Calculated properties

crystal, symmetry, system, functional, remark, isotropic ²⁷Al hyperfine coupling a [MHz], axial ²⁷Al hyperfine coupling b (A∥ = a + 2b) [MHz]
α-Al2O3, "R-3c, rhombohedral", "N_O-Zn_Al associate, charge 0, spin 1, about C1 symmetry, nucleus: Al with 5 O at 1.84 to 1.96 Å and 1 N at 1.94 Å, 1.94 Å from the atom with the most spin", hybrid DFT (HSE06), the isotropic part lacks core polarization, -13.5, 2.36
wurtzite AlN, "P6_3mc, hexagonal", "Sc_Al-V_N associate, charge -2, spin 1/2, about C1 symmetry, nucleus: Al with 4 N at 1.85 to 1.90 Å, 5.28 Å from the atom with the most spin", PBEsol on HSE06 geometries, the isotropic part lacks core polarization, 30.3, 1.53